Simulation summary

amorphous iron-cobalt-boron (45 at.% Fe, 25 at.% Co and 30 at.% B) / DFT-r2SCAN (remark: a learned potential made the glass) / density (d): 7.460 g/cm3 / average coordination number Z: 11.815 / average bond length: 2.387 Å / ΔE_form: -0.031 eV/atom
an amorphous solid of 26.0% H, 37.7% N, 36.4% Si by atoms, at 2.3 g/cm³ / r2SCAN+rVV10 (remark: a learned potential made the glass) / Cahill-Pohl minimum thermal conductivity at 300 K: 1.4 W/m-K / high-temperature k_min from the Cahill model: 1.9 W/m-K / longitudinal sound velocity: 7.93 km s⁻¹ / transverse elastic wave velocity: 4.65 km s⁻¹
glassy germanium-arsenic-selenium-sulfur (20 at.% Ge, 19 at.% As, 37 at.% Se and 24 at.% S) / r2SCAN+rVV10 (remark: a learned potential made the glass) / mass per unit volume: 3.74 g/cm3
glassy Ta-Si-O (cation ratio Ta:Si = 69:31) / r2SCAN+rVV10 (remark: a learned potential made the glass) / constant-volume specific heat (harmonic approximation, 500 K): 0.415 J/g·K / constant-volume specific heat (harmonic approximation, 600 K): 0.433 J/g·K